First-principles data

- silicon, Mg interstitial (Mg_i): r²SCAN (remark: may be far off, from a poor partition) Bader charge of the Mg atom in charge state +2 1.64 e
- amorphous InGaZnO4 (cooled at 270 K/ps), In atom (bonded to 5 O; 2.67 Å from the defect) at an O vacancy holding two H (charge +2; as one H on metal and a hydroxyl; the missing O was bonded to 2 In and 1 Ga; nearest metals Ga at 1.8 Å, In at 2.4 Å, Zn at 2.9 Å, In at 3.0 Å and In at 3.7 Å): r²SCAN (remark: not checked against measurements; a learned potential made the glass; without the cell's charged background, about 0.2 eV higher per unit of positive charge; with the core hole its sign may differ) In 1s binding energy shift without final-state effects, relative to the In average in the defect-free film 0.54 eV, initial-state In 1s core-level shift (CLS) from the same atom's binding energy in the pristine structure -0.04 eV
- hydroxylated anatase TiO2(001) surface (4.7 terminal OH/nm²), C atom (in C2H5Zn; bonded to 2 H, C and Zn) of the adsorbed product of the step O-H* + ZnEt2 → O-ZnEt* + C2H6, coverage 0.78 × 10¹⁴ cm⁻²: r²SCAN ΔSCF on r²SCAN+rVV10 geometries (remark: not checked against measurements; the real surface's full reconstruction is left out; the product may have lower forms) core-level C 1s binding-energy shift (relative to C bonded to 2 H, C and Zn in gaseous ZnEt2) -0.56 eV, initial-state part of the C 1s shift (relative to C bonded to 2 H, C and Zn in gaseous ZnEt2) 0.47 eV, final-state (screening) part of the C 1s shift (relative to C bonded to 2 H, C and Zn in gaseous ZnEt2) -1.03 eV
- gaseous SnCl3(acac), name: (acetylacetonato)trichlorotin: ωB97M-V without VV10//ωB97X-D3(BJ) electric dipole moment 7.06 D
- Si0.5Ge0.5(100)-(2×1), with one H on each dimer atom, after adsorbing 1.6 HF per nm², 1.23 nm² cell: r²SCAN+rVV10 (remark: a rebuilt layer, which a real surface needn't reach; one random arrangement of the alloy) pre-modification mean Bader charge of surface Si that becomes bonded to 2 added F 0.86 e, average Bader charge on surface Si atoms with 2 added F, after surface modification 1.65 e, average intact back-bond distance to Ge and Si prior to modification, for surface Si subsequently coordinated by 2 added F 2.369 Å, avg. length of intact Si–Ge/Si–Si back bonds, after modification, surface Si with 2 added F 2.355 Å
- the bcc Mo(110) / C49 ZrSi2(001) junction, listed from the bottom up, matched at 12:3 surface cells, strained by up to 1.9%, each crystal's close-packed rows turned from the last one's by 17°: LAK + Landauer transport (remark: the same calculation in r2SCAN missed its lab check on sharp joins of pure metals; an idealized interface; may not be converged) RA 3.21 fΩ m², electron reflection coefficient R (mean), bottom Mo side incidence 82.1 %, R̄ (incident from the upper ZrSi2) 46.7 %, area-normalized Landauer conductance 0.2006 ×10¹⁵ S/m²
- reaction Rh(acac)(CO)2* → Rh(acac)(CO)* + CO* on Rh(111) precovered with 5.7 NH per nm², 1.57 nm² cell, acac: acetylacetonate: r²SCAN+rVV10//rev-vdW-DF2 (remark: the same calculation in rev-vdW-DF2 missed its lab check on clean surfaces' barriers; the slab's lower magnetic state isn't used) activation energy from the adsorbed reactant 0.31 eV, transition-state level on the energy profile, with the gas-phase reactant as zero -2.63 eV, transition-state destabilization relative to the clean surface, both energies referenced to the gas (positive = less stable) 1.08 eV
- gas-phase reaction BCl2(NEtMe) → BCl2 + NEtMe: a collision-limit estimate on PBE0-D3(BJ) (remark: not checked against measurements) log10 of an upper bound on the high-pressure rate constant in s⁻¹ at 200 °C -35.6, log10 of an upper bound on the high-pressure rate constant in s⁻¹ at 300 °C -25.9, log10 of an upper bound on the high-pressure rate constant in s⁻¹ at 400 °C -19.2
- antipolar orthorhombic Pbca HfO2, in-plane lattice fixed to the polar phase's (011) plane at 0% biaxial strain, most stable orientation of this phase: GGA-PBEsol (remark: not checked against measurements) energy relative to the polar o-phase (Pca2_1) film -16.3 meV per formula unit
- the gas-phase dissociative ionization e⁻ + GeMe3(OAc) → GeMe3⁺ + OAc + 2 e⁻: r²SCAN-D4//ωB97X-D3(BJ) (remark: not checked against measurements) thermochemical reaction threshold ΔE(0 K) 10.40 eV
- H3PO4 attack on a GeF3-OSiH3 cluster representing oxidized SiGe with Ge–O bond rupture in aqueous medium, plus 3 explicit H2O, etchant conc. 1 M, proceeding associatively: LC-ωPBE-D3(BJ)/SMD//B3LYP-D4 (remark: this method missed its lab check; the change with temperature is unreliable) common logarithm of the transition-state theory (TST) rate per bond per second in 1 molar etchant at 80 °C 5.1, common logarithm of the transition-state theory (TST) rate per bond per second in 1 molar etchant at 160 °C 5.4
- the aqueous conversion of [Cu(C6H4NO2)(H2O)] (T-shaped, singlet, ligand bound by 1 carboxyl O and 1 ring N) to [Cu(C6H4NO2)(H2O)2] (tetrahedral, singlet, ligand bound by 1 carboxyl O and 1 ring N), balanced by liquid water; ligand, in any protonation state: picolinate: ωB97M-V/SMD//B3LYP-D4 with 12 explicit outer waters and a learned potential's vibrations (remark: not checked against measurements; unsure by about 10 kJ/mol) Gibbs energy change under standard-state conditions at 25 °C 11.0 kJ/mol
- CH3CH2CH2CH2 on Al-terminated gamma-TiAl(110): r²SCAN+rVV10//rev-vdW-DF2 (remark: the same calculation in rev-vdW-DF2 missed its lab check; the slab's lower magnetic state isn't used) formation energy ΔEf with respect to gaseous CH4 and H2 2.74 eV
- gaseous GeMe3(iPr), name: isopropyltrimethylgermane: ωB97X-D3(BJ) Hirshfeld atomic charge of Ge 0.39 e, Hirshfeld fragment charge per coordinated methyl group -0.10 e, Hirshfeld charge of the iPr ligand -0.09 e
- gas-phase dissociative electron attachment e⁻ + WO(NMe2) → WO + NMe2⁻: r²SCAN-D4//ωB97X-D3(BJ) (remark: not checked against measurements; a ground state's spin is unsure) thermochemical reaction threshold ΔE(0 K) 3.47 eV
- amorphous mixed oxide of indium, gallium and zinc in the atomic proportions 1:2:1, H atom (neighbours Ga at 1.58 Å (which has 3 O); nearest O at 2.45 and 2.64 Å) at an O vacancy holding one H (charge 0; as H on metal; the missing O was bonded to 2 Ga and 1 Zn; nearest metals Ga at 1.6 Å, Zn at 2.1 Å, Ga at 2.3 Å, Ga at 3.1 Å and Zn at 3.1 Å): HSE06 on r²SCAN geometries (remark: not checked against measurements; a learned potential made the glass; this form is never the stable one in HSE06) A_iso(¹H) 31.4 MHz, smallest-magnitude eigenvalue of the ¹H hyperfine matrix 27.9 MHz, intermediate-magnitude principal value of the ¹H hyperfine tensor 29.2 MHz, strongest principal hyperfine coupling to the hydrogen-1 nucleus 37.0 MHz
- amorphous Si3N4 film surface with NH2 and NH site densities of 4.3 and 4.3 nm⁻², respectively, Mo(CO)6 adsorbed on a full inhibitor layer of 2,2,6,6-tetramethyl-3,5-heptanedione (enol) (bound by Hthd + NH2* → C11H19O2* + NH3; 1.7 per nm²), less one molecule per cell,, A = 1.16 nm² per cell: transition-state theory on r²SCAN+rVV10 (remark: not checked against measurements; one patch of a glass that a learned potential made; the reference layer relaxed to a lower form; the slab has a lower form; with estimated vibrations) Arrhenius activation energy of molecular desorption at 250 °C 0.55 eV, lg(A/s⁻¹) for desorption of the undissociated molecule, T = 250 °C 16.4, log10 of the molecular desorption rate constant in s⁻¹ at 150 °C 9.9, log10 of the molecular desorption rate constant in s⁻¹ at 250 °C 11.2, log10 of the molecular desorption rate constant in s⁻¹ at 350 °C 12.0
- YAuAl (Pnma), DFT-r2SCAN optimised structure, b0 < a0 < c0: r²SCAN + Boltzmann transport with a constant mean free path (remark: this method missed its lab check; so anisotropic that a polycrystal's value can lie far from the mean) 1/(e·abs(mean RH)) at 295 K 4.59 ×10²² cm⁻³, μ_Hall/ℓ (T = 295 K, MFP ℓ in nm) 0.746 cm²/(V s)
- the reaction Al(CH3CH(CH2)CH3)2* + RuCl4* → Al(CH3CH(CH2)CH3)2Cl* + RuCl3* on Al-terminated RuAl(100): r²SCAN+rVV10//rev-vdW-DF2 (remark: the same calculation in rev-vdW-DF2 missed its lab check; the barrier may be too low, as DFT didn't follow the whole path) activation barrier from reactants adsorbed at infinite separation 0.29 eV
- gaseous TiCpCl3: PBE0-D3(BJ) μ 4.38 D, ε_HOMO -7.89 eV, computed HOMO-LUMO gap 5.03 eV, ZPVE 235.5 kJ/mol, absolute entropy at 298 K and standard pressure 428 J/(mol K)
- N_O in amorphous In-Ga-Zn-O (In:Ga:Zn = 1:4:1), site-averaged, EF at the CBM, relative to ½N2 and ½O2: r²SCAN (remark: a learned potential made the glass; not checked against measurements, and a related check on crystals missed; a single hole may be bound too weakly) defect formation energy E^f[X^q] for q = 0 4.55 eV
- indium arsenide (F-43m), coherent twin boundary with (111) as the twin plane, twinned by rotation, not reflection, normal strain −3%, stress held constant and its work counted: LDA on r²SCAN geometries change in electron potential energy across the fault in the direction of the cation face 0.012 eV
- the first transition state in the aqueous cleavage of the Ge-Ge bond of GeH(SiH3)2-GeH3 (a cluster model of SiGe) by F⁻, 3 further explicit waters, etchant at 1 mol/L, direct path with no adduct; at this point: Ge-F forms, Ge-O forms and Ge-Ge breaks: B3LYP-D4/C-PCM distance between the central Ge and the leaving Ge 3.874 Å, imag. freq. (abs. value) 34 cm⁻¹
- amorphous mixed oxide of indium, gallium and zinc in the atomic proportions 5:1:6, Zn atom (bonded to 5 O; 3.76 Å from the defect) at interstitial H (charge -1; as a hydroxyl; nearest metals Zn at 2.1 Å, In at 2.4 Å, Zn at 2.5 Å, Zn at 2.6 Å and Zn at 2.9 Å): HSE06 on r²SCAN geometries (remark: such values missed their lab check; a learned potential made the glass; the structure isn't a minimum in HSE06; it may ionize in a larger cell; metals trap two of the electrons, and in HSE06 such forms are almost never as stable as charge +1; includes a lasting rearrangement of the glass) electric quadrupole interaction constant C_Q(⁶⁷Zn) 17.6 MHz
- aluminum nitride, As atom occupying a N lattice site (As_N), charge +3, spin 1/2, about C1 symmetry, nucleus: Al with 3 N at 1.83 to 1.84 Å and 1 As at 2.53 Å, 2.53 Å from the atom with the most spin: PBEsol on HSE06 geometries e²qQ/h of ²⁷Al 21.2 MHz, atomic spin population (Voronoi partitioning) 0.062 electrons
- wurtzite GaN with Er on 33.3% of the cation sites, stress-free, one quasi-random Ga32Er16N48 cell: r²SCAN (remark: not checked against measurements) square of the thickness-mode electromechanical coupling factor kt 9.8 %
- encounter complex of TaF5 and (CH3)3CNH2 in the gas-phase protolysis yielding Ta((CH3)3CNH)F4 and HF, calculated as a singlet: ωB97X-D3(BJ) molar entropy at 298 K and 1 bar referenced to the isolated reactants -173.4 J/(mol K), Hirshfeld charge of the first reactant fragment -0.30 e
- the reaction NHN* → NH* + N* on Ir(211): harmonic transition-state theory on optB88-vdW//rev-vdW-DF2 (remark: the same calculation in rev-vdW-DF2 missed its lab check on barriers) lg(k_fwd/s⁻¹) at 200 °C 5.5, lg(k_fwd/s⁻¹) at 300 °C 6.7, lg(k_fwd/s⁻¹) at 400 °C 7.5, 300 °C reverse rate constant per site at unit coverages, log10(k/s⁻¹) -3.5
- pristine tungsten (110) substrate, O atom (bonded to 3 W of the surface) of reacted acetic acid (split into C2H4O (on W) and O (on W)), coverage 0.88 × 10¹⁴ cm⁻²: r²SCAN on r²SCAN+rVV10 geometries (remark: other products may be lower) Q_Bader of O (ground state) -1.15 e, q_Bader(O) with the core hole (hole charge included) -0.78 e, number of electrons gained by the adsorbate on core-hole formation from Bader analysis, which overestimates the charge transfer 0.67
- zinc oxide, Se atom occupying an O lattice site (Se_O), charge +1, spin 1/2, about C1 symmetry, nucleus: Zn with 3 O at 1.92 to 1.93 Å and 1 Se at 2.49 Å, 2.49 Å from the atom with the most spin: HSE (remark: the isotropic part lacks core polarization) ⁶⁷Zn Fermi contact parameter a -40.6 MHz, b(⁶⁷Zn) (hyperfine convention A∥ = a + 2b) 7.45 MHz
- B32 LiZn: RPBE a-axis lattice constant 6.267 Å [experiment: a = 6.22 Å (δ'', cF16)]
- the gas-phase dissociative electron attachment e⁻ + SiF3(NEt2) → SiF2(NEt2)⁻ + F: ωB97M-V//ωB97X-D3(BJ) (remark: not checked against measurements) thermochemical reaction threshold ΔE(0 K) 5.11 eV